Computed values

| compound | symmetry | system | functional | nuclear quadrupole coupling constant (NQCC) of gallium-69 [MHz] | ∫(ρ↑ − ρ↓) dV over the atom's Voronoi cell [electrons] |
|---|---|---|---|---|---|
| wurtzite GaN | P63mc | Mg on Ga's site next to Mn on Ga's site, charge 0, spin 3/2, about Cs symmetry, nucleus: Ga with 4 N at 1.94 to 1.95 Å, 3.22 Å from the atom with the most spin, mean of 2 alike | DD-PBE0 on HSE06 geometries | 5.00 | 0.013 |